Simulation summary

CsInBr₃ [P-1, No. 2], (001) facet, 8.7 Å film by r2SCAN → valence band maximum below the vacuum level 5.95 eV
ZnVO₃ [P-1, No. 2], (001) facet, 5.0 Å film by PBEsol → valence band maximum below the vacuum level 4.63 eV
Ti2Te3 [C2/m], (001) surface, 17.3 Å film by MS-B86bl → valence band maximum below the vacuum level 4.27 eV
clinopyroxene NaFeGe₂O₆, (001) facet, 5.3 Å film by HSE06 (remark: not the ground state) → valence band maximum below the vacuum level 7.46 eV
anti-B-sesquioxide-type Mg₃N₂, (001) facet, 10.6 Å film by TASK → valence band maximum below the vacuum level 2.90 eV
HoOH [F-43m, No. 216], (110) facet, 3.7 Å film by PBEsol+SOC → valence band maximum below the vacuum level 4.16 eV
HfTiSe₄ [C2/m, No. 12], nanosheet, 1 layer by r²SCAN+rVV10 → valence band maximum below the vacuum level 5.59 eV
KAuS₃ [C2/c, No. 15], (001) facet, 10.3 Å film by HSE06 → valence band maximum below the vacuum level 5.33 eV